| Compound | Symmetry | Functional | Result | lab value |
|---|---|---|---|---|
| Cs2Cr2OF5 | Fmm2 | r2SCAN+U | density 4.88 g/cm³; energy above competing phases 147 meV/atom | - |
| NaCu4As2 | R-3m | r2SCAN+rVV10 | density 6.38 g/cm³; energy above competing phases 7 meV/atom; cohesive energy 3.58 eV/atom; states at Fermi level 0.28 per eV per atom | - |
| Lu2CuSe3Cl | R3m | r2SCAN+rVV10 | density 6.82 g/cm³; cohesive energy 4.95 eV/atom | - |
| hexagonal MnTe | - | r2SCAN+rVV10 | density 6.30 g/cm³; cohesive energy 3.54 eV/atom | density 6 g/cm³ (hexagonal, 298 K), cohesive energy 585 kJ/mol (heats of formation) |